formula & space group & case & method & acceptor ionization energy of the dopant [eV] & trap depth of the deepest defect level, relative to the nearest band edge [eV] \\
\hline
ZnAl2S4 & Fd-3m & P on S's site & r²SCAN, against HSE06's band edges & 1.33 & 1.33 \\